First-principles data

[DFT-PBEsol] Sc3ZnN2 (scandium zinc nitride) in P63/mmc, Co substitutional on Zn, site fraction 1/8: lattice parameter a = 3.160 Å, unit-cell parameter c = 19.20 Å, mean distance between the dopant and its 12 nearest neighbours = 3.018 Å, ΔV_atom/V_atom = -1.098 %
[DFT-PBEsol] Nb2PN in P63/mmc: lattice parameter a = 3.237 Å, unit-cell parameter c = 11.52 Å
[DFT-r2SCAN] Hf-Fe-Cu compound Hf3Fe2Cu in P4/mmm: lattice parameter a = 3.115 Å, unit-cell parameter c = 9.719 Å, crystallographic density Dx = 12.51 g/cm^3, mean distance to the closest neighbouring atom = 2.720 Å, smallest interatomic separation = 2.705 Å
[DFT-r2SCAN] Cs2CaCd2Te4 (cesium calcium cadmium telluride) in P-1, Ba substitutional on Cs, site fraction 1/8: lattice parameter a = 4.745 Å, cell parameter along the b axis = 8.824 Å, unit-cell parameter c = 9.014 Å, mean distance between the dopant and its 10 nearest neighbours = 3.929 Å, ΔV_atom/V_atom = -1.264 %